Calculated properties

gaseous SnMe3(vinyl)⁺, doublet, cation of: trimethyl(vinyl)tin
functional: ωB97X-D3(BJ)
length of the shortest bond between central Sn and ligand C: 2.080 Å
longest center-to-ligand Sn–C distance: 2.518 Å
smallest C–Sn–C valence angle: 94 deg
widest C–Sn–C angle: 120 deg

gaseous SnMe2(OMe)2⁻, doublet, anion of: dimethoxodimethyltin
functional: ωB97X-D3(BJ)
length of the shortest bond between central Sn and ligand C: 2.155 Å
longest center-to-ligand Sn–C distance: 2.179 Å
center–ligand internuclear distance R(Sn–O): 2.137 Å
C–Sn–C valence angle: 107 deg
minimum C-Sn-O angle: 91 deg
maximum C–Sn–O valence angle: 95 deg

gaseous SnMe2F2⁺, doublet, cation of: difluorodimethyltin
functional: ωB97X-D3(BJ)
length of the shortest bond between central Sn and ligand C: 2.107 Å
longest center-to-ligand Sn–C distance: 2.439 Å
center–ligand internuclear distance R(Sn–F): 1.875 Å
C–Sn–C valence angle: 109 deg
minimum C-Sn-F angle: 94 deg
maximum C–Sn–F valence angle: 123 deg

gaseous SnMe2Et, name: ethyldimethyltin
functional: ωB97X-D3(BJ)
length of the shortest bond between central Sn and ligand C: 2.154 Å
longest center-to-ligand Sn–C distance: 2.162 Å
C–Sn–C valence angle: 107 deg

gaseous SnCp(OH)⁺, doublet, cation of: (cyclopentadienyl)(hydroxo)tin
functional: ωB97X-D3(BJ)
length of the shortest bond between central Sn and ligand C: 2.801 Å
longest center-to-ligand Sn–C distance: 3.052 Å
distance between the tin and oxygen atoms: 1.938 Å
Cnt–Sn–O angle (Cnt = cyclopentadienyl centroid): 98 deg

gaseous SnMe3(NHMe)
functional: PBE0-D3(BJ)
smallest Sn-C interatomic distance, central atom to ligand: 2.140 Å
largest Sn-C separation between central Sn and a ligand C: 2.153 Å
r(Sn-N) between the central atom and the ligand: 2.042 Å
IAO partial charge of the central Sn atom: 1.28 e
Q_Bader of the central Sn: 1.74 e

gaseous SnMe3(OPh)⁺, doublet, cation of: trimethyl(phenoxo)tin
functional: ωB97X-D3(BJ)
length of the shortest bond between central Sn and ligand C: 2.101 Å
longest center-to-ligand Sn–C distance: 2.112 Å
distance between the tin and oxygen atoms: 2.142 Å
smallest C–Sn–C valence angle: 117 deg
widest C–Sn–C angle: 118 deg
minimum C-Sn-O angle: 96 deg

gaseous SnEt4⁺, doublet, cation of: tetraethyltin
functional: ωB97X-D3(BJ)
length of the shortest bond between central Sn and ligand C: 2.119 Å
longest center-to-ligand Sn–C distance: 2.483 Å
smallest C–Sn–C valence angle: 96 deg
widest C–Sn–C angle: 119 deg

gaseous SnMe3(tBu), name: (tert-butyl)trimethyltin
functional: ωB97X-D3(BJ)
length of the shortest bond between central Sn and ligand C: 2.137 Å
longest center-to-ligand Sn–C distance: 2.154 Å
smallest C–Sn–C valence angle: 109 deg
widest C–Sn–C angle: 110 deg

gaseous SnMe3(OH), name: hydroxotrimethyltin
functional: ωB97X-D3(BJ)
length of the shortest bond between central Sn and ligand C: 2.119 Å
longest center-to-ligand Sn–C distance: 2.130 Å
distance between the tin and oxygen atoms: 1.982 Å
smallest C–Sn–C valence angle: 112 deg
widest C–Sn–C angle: 114 deg
minimum C-Sn-O angle: 102 deg

gaseous SnCp2⁺, doublet, rearranged, cation of: bis(cyclopentadienyl)tin
functional: ωB97X-D3(BJ)
shortest Sn–C distance: 2.406 Å

gaseous SnMe3(NH2)
functional: PBE0-D3(BJ)
smallest Sn-C interatomic distance, central atom to ligand: 2.141 Å
largest Sn-C separation between central Sn and a ligand C: 2.152 Å
r(Sn-N) between the central atom and the ligand: 2.046 Å
IAO partial charge of the central Sn atom: 1.30 e
Q_Bader of the central Sn: 1.75 e